Task: estimate the PBEsol result for the (100) face of Al2MnWO8 (Cmmm, No. 65) (9.3 Å thick).
Answer: net magnetic moment 0.25 μB/atom

Q: What does B3LYP give for a neutral S vacancy (site 2 of 2) in Pb7S3Se4 (C2/m) (28-atom cell)?
A: The theoretical widest gap near the Fermi level is 0.901 eV and the theoretical gap between filled and empty levels is 0.901 eV.